Simulation summary

With PBEsol+DMFT, we obtain for Al₂GaFe₃ (#123) ((001) in-plane biaxial strain of -2.4%) a largest lasting moment of a d shell in the paramagnet of 0.644 μB, a largest instantaneous moment of a d shell of 1.764 μB and a mass enhancement of the quasiparticles of 1.775. Calculations on Sn₂CuNi₃ (#191) with PBEsol+DMFT yield a largest lasting moment of a d shell in the paramagnet of 0.077 μB, a largest instantaneous moment of a d shell of 0.962 μB and a mass enhancement of the quasiparticles of 1.327. With PBEsol+DMFT, we obtain for NbAu₃Te₄ (#215) a largest lasting moment of a d shell in the paramagnet of 0.049 μB and a largest instantaneous moment of a d shell of 1.745 μB. Calculations on Al₄Ru₅W (#123) with PBEsol+DMFT yield a largest lasting moment of a d shell in the paramagnet of 0.135 μB, a largest instantaneous moment of a d shell of 1.484 μB and a mass enhancement of the quasiparticles of 1.146.